Simulation summary

compound, space group, case, method, result
monoclinic MgCdScN, P2/m, 1 + 1 superlattice, r²SCAN, volumetric mass density 4.498 g/cm^3; mean nearest-neighbor separation 2.395 Å; lattice constant a 5.771 Å; unit-cell parameter b 3.279 Å; lattice parameter c 7.852 Å; lattice angle β of the conventional cell 103.5 °
Ti8CoIr, P4/m, 1 + 1 superlattice, r²SCAN, volumetric mass density 6.728 g/cm^3; mean nearest-neighbor separation 2.622 Å; lattice constant a 7.149 Å; lattice parameter c 3.062 Å; mean nearest-neighbour (NN) distance of cobalt for a coordination number of 8 2.562 Å; mean nearest-neighbour (NN) distance of iridium for a coordination number of 8 2.681 Å